Calculated properties

Task: estimate the r2SCAN result for Hf₂Co₃Pt₃B₂ (No. 99) (lattice parameters set to Hf₂Rh₃Pt₃B₂ values) (remark: doubtful).
Answer: DOS near EF (about ±0.2 eV) 0.535 states/eV per atom and spin polarization near the Fermi level -31.93 %

Q: What does PBE give for HfWO5 (Pmn21) (-2.4% uniaxial strain along [100])?
A: The length of lattice vector a is 3.768 Å, the unit-cell parameter b is 3.951 Å, the cell parameter along the c axis is 13.53 Å, the mass per unit volume is 7.296 g cm⁻³, the mean distance to the closest neighbouring atom is 1.901 Å and the shortest W–neighbor distance in the first coordination shell is 1.778 Å.